First-principles data

formula, space group, theory, remark, energy of mixing from BaLaCuS2Se and BaLaCuS2Te in the Cmcm structure [meV/atom]
orthorhombic ordered BaLaCuS₂Te₀.₅Se₀.₅, Amm2, DFT-r2SCAN, doubtful: the cell and its end members may not have kept one structure, 5.507